Simulation summary

cubic SrTiO<sub>3</sub> (Pm-3m) containing 2.1×10²¹ cm⁻³ substitutional F on O sites (4.17% site fraction), periodic array of neutral dopants, at the undoped r2SCAN lattice, no spin-orbit coupling by HSE06 on r²SCAN geometries (remark: not checked against measurements; forms that distort the whole host were lower; unreliable, as the coarse k-mesh may polarize the carriers falsely) -> VBM spin splitting (minority − majority) -0.010 eV, conduction-band-edge spin splitting ΔE<sub>c</sub> (minority − majority) 0.051 eV